Q: What does r2SCAN meta-GGA give for interstitial H in a non-crystalline In-Ga-Zn mixed oxide (In:Ga:Zn = 4:1:1 by moles of metal) (174-atom supercell, sample 7, E$_F$ at the CBM, referenced to ½H$_2$) (remark: a learned potential made the glass; the activation energy is too high, to judge by measurements; corrected for the glass's own relaxation)?
A: The formation plus migration energy for long-range diffusion, from the lowest-energy site, charge state +1 is -0.42 eV.